Simulation summary

We ran r2SCAN+rVV10 on an unsupported monoclinic θ-Al₂O₃(100) film (C2/m, 6 cation layers) (indexed using lattice parameters 11.8, 2.9 and 5.6 Å, 2×1 simulation cell, 2 HF per 33 Å² added to each of the two surfaces) (remark: not checked against measurements) and found that its interlayer spacing between cation layers 1 and 2 (numbered from the surface, averaged over both faces) is 2.848 Å, its interlayer spacing between cation layers 2 and 3 (numbered from the surface, averaged over both faces) is 2.880 Å and its interlayer spacing between cation layers 3 and 4 (numbered from the surface, averaged over both faces) is 2.844 Å.
We ran RPBE ΔSCF on r2SCAN+rVV10 geometries on a Cl atom (in Cl3OW; bonded to W, and to Ir of the surface; Cl-W 2.37 Å, Cl-surface Ir 2.45 Å) of reacted WOCl4 (split into Cl3OW (on Ir) and Cl (on Ir)) on clean Ir(111) (adsorption density 0.98 nm⁻²) (remark: not checked against measurements; other products may be lower) and found that its Cl 2p3/2 binding energy shift relative to Cl bonded to W in gas-phase WOCl₄ (work function of the adsorbate-free surface added) is -1.65 eV.
We ran HISS on an N dangling bond (backed by two Si) near the interface of Si₃N₄ on Si(001) (1.6 Å into the amorphous Si3N4 from interface 1, total charge 0, reaction: N-H + H′2 → N-H′ + HH′) (remark: one path at one site in one model; an end point may not be fully relaxed; more than one step, with one saddle converged; not checked against measurements) and found that its ΔE‡ (forward) is 2.46 eV and its reverse barrier is 2.46 eV.
We ran B2GP-PLYP-D3(BJ)//ωB97X-D3(BJ) on electron-attachment-induced NH₂ loss from gas-phase Ge(NH₂)₄ giving Ge(NH₂)₃⁻ (remark: not checked against measurements) and found that its thermodynamic threshold energy at 0 K is 2.30 eV.
We ran DFT (r2SCAN) on Lu-doped rocksalt Al₀.₈₃Sc₀.₁₇N with 4.17% of the cation sites substituted (σ = 0, single SQS configuration, Al₃₈Sc₈Lu₂N₄₈) (remark: the same calculation in r2SCAN+rVV10 missed its lab check) and found that its energy relative to the wurtzite phase is 268.6 meV per formula unit.
When an Au dopant on a Ga site (AuGa) in GaInO₄Zn (P2/m) (Ga and Zn ordered in rows, charge +1, spin 1/2, about Cs symmetry, nucleus: O with 2 Zn at 2.00 Å, 1 Ga at 2.10 Å and 1 Au at 2.24 Å, with the most spin) is calculated with hybrid DFT (HSE06), the p contribution to the site's PAW-sphere spin magnetisation is 0.466 electrons.
When atomic Cl adsorbed on amorphous Si2N2O with 1.7 NH2, 3.4 OH and 3.4 NH per nm² (0.85/nm² coverage) is calculated with r2SCAN+rVV10 (remark: not checked against measurements; one small patch, and a learned potential made the glass; the surface is metastable, as it has a lower form), the binding energy to the surface (negative if bound) is -1.32 eV and the adsorption energy referenced to half a gas-phase Cl₂ molecule is -0.01 eV.
When substitutional As on the P sublattice at an anti-phase boundary on (110) in GaP (F4̄3m) (with an in-plane translation away from the ideal structure, q = 0) is calculated with r2SCAN (VASP) (remark: not checked against measurements; the reference site may not be converged), the ΔE_seg (site adjacent to the fault plane, nearest position, negative = segregation favored) is 0.021 eV and the segregation energy at the lowest-energy site near the fault (negative = bound) is -0.008 eV.
When MoH* dissociation into Mo* and H* on the Si-terminated (101̄1) surface of hexagonal MoSi₂ is calculated with rev-vdW-DF2 (remark: this method puts whole depositions too far uphill), the ΔE of reaction with adsorbates at infinite separation is -0.23 eV.
We ran DFT (r2SCAN) on the Ti-C pair (Ti_Si–Cᵢ) in 4H-CSi (4H polytype, charge 0, Cs symmetry, local vibrational mode: the highest of 3, mainly a stretch of C-C) and found that its Δω_harm (¹²C→¹³C at defect C) is -34.3 cm⁻¹ and its harmonic isotopic shift Δν relative to ¹²C on ¹³C labeling of a single site 1.34 Å from the C of the defect is -24.5 cm⁻¹.
We ran ωB97M-V//r2SCAN+rVV10 on the etch step (*Si)2(*SiH)Si(OH) + H2O(g) + NH3(g) → (*Si)2Si(OH)2 + *SiH2 + NH3(g) (H2O breaking the Si-Si dimer bond, with NH3 as the proton's relay) on (2×1)-reconstructed Si(100) carrying one H on every dimer atom (surface unit cell of 1.18 nm²) (remark: r2SCAN+rVV10 missed its lab check on barriers; a higher saddle may lie on the way; a lower path may exist; the saddle covers only part of the step) and found that its E(TS) − E(adsorbed state) is 0.88 eV, its TS energy relative to separated reactants is 0.02 eV and its E_a,rev (from the adsorbed products) is 1.79 eV.
We ran r2SCAN+rVV10 on (001)-oriented polar orthorhombic Hf₀.₅Zr₀.₅O₂ (space group Pca2_1) between short-circuited titanium-terminated TiB₂(0001) electrodes (8 cation layers thick, ordered alloy, AlB₂-type TiB₂ strained to match the film, abrupt interfaces, single domain, polarization relative to cubic fluorite) (remark: not checked against measurements) and found that its out-of-plane strain ε_zz in the middle of the film (vs. bulk at the same in-plane lattice constants) is 0.2 % and its mean out-of-plane polar shift between the cation and anion sublattices in the bulk is 0.29 Å.